When the reaction O-TaCl2(OH)2* + H2O → O-TaCl(OH)3* + HCl (co-reactant's ligand exchange; following O-H* + TaCl5 → O-TaCl4* + HCl and then O-TaCl4* + H2O → O-TaCl3(OH)* + HCl and then O-TaCl3(OH)* + H2O → O-TaCl2(OH)2* + HCl; the grafted Ta is bonded to one O and one OH of the surface) on α-cristobalite SiO2(101) surface with 4.9 single silanol groups/nm² (1.63 nm² surface cell) is calculated with transition-state theory on r²SCAN+rVV10 (remark: this method missed its lab check on barriers; the products lie above the transition state; the saddle may be that of another motion), the log10 of the rate constant of crossing the barrier in s⁻¹ (from the adsorbed state, 300 °C) is 6.0 and the log10 of the rate constant of crossing the barrier in s⁻¹ (from the adsorbed state, 400 °C) is 7.1.

When the V(Ga)–Fe(Ga) pair in cubic gallium(III) arsenide (most stable configuration on the diffusion path) is calculated with DFT (PBEsol) (remark: the same calculation in r2SCAN missed its lab check), the relaxation volume (charge -3, Fermi level at the valence band top) is -21.2 Å³ and the relaxation volume (charge -3, Fermi level at the conduction band bottom) is -72.6 Å³.

When the ligand transfer F* + Si(CH3)4 → CH3* + SiF(CH3)3, which hands CH3 to a top Hf atom (originally bonded to 6 F) on glassy HfOF2 (surface unit cell of 1.39 nm²) is calculated with RPBE//r²SCAN+rVV10 (remark: not checked against measurements; one site of one small amorphous model), the adsorption energy before reaction (negative if bound) is 0.30 eV, the reaction energy (from the separated reactants to the separated products) is 0.81 eV, the reaction energy (from the separated reactants to the adsorbed products, before desorption) is 0.99 eV and the desorption energy of the gaseous product is -0.18 eV.

We ran HSE06 ΔSCF on r²SCAN+rVV10 geometries on a C atom (bonded to 3 H and In; 3.5 Å above the adsorbate-free surface's top heavy atom) of intact adsorbed InMe3 on hydroxylated monoclinic ZrO2(-111), with 4.5 bridging OH per nm² (coverage 0.75 per nm²) (remark: not checked against measurements; a bond of the surface opens) and found that its core-level C 1s binding-energy shift (relative to C bonded to 3 H and In in gaseous InMe3) is -1.48 eV.

When an O atom (bonded to 1 In, 1 Ga and 2 Zn; to 1 In, 1 Ga and 1 Zn without the defect; 2.59 Å from the defect) at an O vacancy with one H 4.0 Å away (charge -1; as H on metal; the missing O was bonded to 2 Ga and 2 Zn; the metals nearest to the vacant site are Ga at 1.3 Å, Zn at 1.8 Å, Zn at 2.0 Å, Zn at 3.1 Å and Ga at 3.6 Å) in amorphous In-Ga-Zn-O (In:Ga:Zn = 1:3:6) is calculated with HSE06 on r²SCAN geometries (remark: such values missed their lab check; a learned potential made the glass; metals trap two of the electrons, and in HSE06 such forms are almost never as stable as charge +1; includes a lasting rearrangement of the glass), the quadrupole coupling C_Q of ¹⁷O is -2.86 MHz.

We ran CCSD(T)//ωB97X-D3(BJ) on the gas-phase ion-pair formation e⁻ + Si(iBu)Cl3 → Si(iBu)Cl2⁺ + Cl⁻ + e⁻ (remark: not checked against measurements) and found that its thermochemical threshold energy at 0 K is 8.20 eV.

When the reaction SiH3N(CH3)2* → N(CH3)2* + SiH3* on Si-terminated Mo3Si(110) precovered with 3.7 N(CH3)2 per nm² (1.35 nm² surface supercell) is calculated with harmonic transition-state theory on optB88-vdW//rev-vdW-DF2 (remark: the same calculation in rev-vdW-DF2 missed its lab check on clean surfaces' barriers; the layer rearranges into a higher form than its reference, and a lower one may exist; the search may have missed a lower arrangement of the layer; may be too fast, as any rise to the separated fragments isn't counted), the log10 of the forward rate constant in s⁻¹ (200 °C) is -3.5, the log10 of the forward rate constant in s⁻¹ (300 °C) is -0.8 and the log10 of the forward rate constant in s⁻¹ (400 °C) is 1.1.

We ran DFT-LDA on polar orthorhombic (Pca21) Hf0.5Zr0.5O2 with La on 3.12% of the cation sites and H on 1.56% of the anion sites (zero stress, single Zr16Hf15LaO63H SQS, lowest-energy unconstrained switching path found, 32 f.u. reversed) (remark: not checked against measurements) and found that its switching barrier is 56.3 meV per formula unit.

We ran HSE06 ΔSCF on a Hf atom (bonded to 6 O at 2.06 to 2.23 Å; 1.9 Å from the defect's centre; 1.5 Å into the monoclinic HfO2 from the interface) at an O vacancy (charge +1; spin moment 1 μB; 0.7 Å into the monoclinic HfO2 from the interface) in a stack of monoclinic HfO2(001) on amorphous SiO2 (remark: atoms' shifts narrowly missed their lab check; one small model of the interface; the mean of any spin-split line; includes a move of the unpaired electrons, which photoemission may not show; the frozen core made Hf's shifts 21% too large in test molecules) and found that its core-level Hf 4f binding-energy shift (relative to the mean line inside the monoclinic HfO2 without the defect) is 0.27 eV.

We ran DFT (PBEsol) on zinc- and zirconium-codoped wurtzite AlN, with 16.7% and 16.7% of cation sites occupied, respectively (ε = +3% (biaxial), (0001) film, Al32Zn8Zr8N48 SQS supercell, collective wurtzite-to-wurtzite inversion via the layered-hexagonal geometry) (remark: not checked against measurements) and found that its switching barrier is 120.7 meV per formula unit, its energy of the reversed state relative to the start, with the dopants left in place is -6.5 meV per formula unit and its spontaneous polarization (half the charge switched along c) is 99.0 μC/cm².

When the etch step (*Si)3CH + HCl(g) → (*Si)3CCl + H2(g) (HCl replacing H) on 4H-SiC(000-1) with a monolayer of H (one on each outermost C atom) (0.98 nm² supercell) is calculated with r²SCAN+rVV10 (remark: on the hexagonally stacked one of this polytype's two terraces), the highest occupied level of the slab (after the step, with any gaseous product gone, relative to vacuum) is -4.56 eV, the lowest unoccupied level of the slab (after the step, with any gaseous product gone, relative to vacuum) is -1.70 eV and the change in the cell's outward dipole (after the step, with any gaseous product gone, from the surface before the step) is -0.26 e Å.

When gaseous BMe2(Me-amd) (name: (N,N'-dimethylacetamidinato)dimethylborane) is calculated with PBE0-D3(BJ)//ωB97X-D3(BJ) (remark: not checked against measurements; the ion is at best metastable; a dipole-bound anion wouldn't show in this basis), the adiabatic electron affinity is -0.67 eV.